## VSi2 (P6222), S trapped at a vacancy of V, S next to 6 Si and 1 V
DFT (r2SCAN) results
S Bader charge: -1.50 e
Bader atomic volume of sulfur: 16.5 Å3

## clean β-Si₃N₄(101̄0) surface, S atom (bonded to 2 H, and to Si of the surface) of intact adsorbed H2S, 0.76 nm⁻² coverage
r2SCAN on r2SCAN+rVV10 geometries results
ground-state Bader charge of S: -0.06 e